PBEsol on HSE06 geometries predicts that C on O's site next to Fe on Ga's site in beta-Ga2O3 (C2/m) (charge +1, spin 2, on the Ga site with 6 O at a mean 2.00 Å and the O site with 3 Ga at a mean 1.87 Å, about Cs symmetry, nucleus: Ga with 4 O at 1.83 to 1.86 Å, 3.35 Å from the atom with the most spin, mean of 2 alike) (remark: may be spin-contaminated) has a C_Q(⁶⁹Ga) of 16.7 MHz and a net spin within the atom's Voronoi cell of 0.009 electrons.
r2SCAN on HSE06 geometries predicts that the Mn-Al pair (Mn_Ga–Al_Ga) in GaN (charge 0, spin 2, about Cs symmetry, nucleus: Ga with 4 N at 1.94 to 1.95 Å, 3.2 Å from the atom with the most spin, mean of 2 alike) (remark: the sign means little, as η is near 1) has a C_Q(⁶⁹Ga) of -3.10 MHz.